BaCeW2N6 (Amm2) was studied in HSE06, where its calculated direct gap E_g^dir equals 1.13 eV, its calculated band gap including spin-orbit coupling equals 0.71 eV and its calculated smallest direct gap including spin–orbit coupling (SOC) equals 1.02 eV.

TiNbZn (C2/m) was studied in r2SCAN, where its partial DOS of Ti 3d states at E_F per eV and Ti atom equals 0.72, its partial DOS of Nb 4d states at E_F per eV and Nb atom equals 0.67 and its partial DOS of Zn 3d states at E_F per eV and Zn atom equals 0.012.

Within r2SCAN, LuNiB4 (Pbam) is found to have a volume-specific absorption cross-section σ_abs/V of a small sphere in H₂O (400–700 nm) of 15 μm²/μm³ and a volume-specific absorption cross-section σ_abs/V of a small sphere in H₂O (700–1350 nm) of 8.5 μm²/μm³.

NbMnNi2 (P4/mmm) was studied in r2SCAN, where its unscreened free-electron (Drude) plasma energy equals 4.13 eV, its smallest principal value of unscreened ħω_p equals 3.89 eV, its first (lowest) plasmon energy equals 8.87 eV, its solar-weighted absorptance of an optically thick sample equals 40 %, its visible transmittance T_vis at a film thickness of 10 nm equals 12 % and its width of the photon-energy range with hyperbolic dispersion equals 0.00 eV.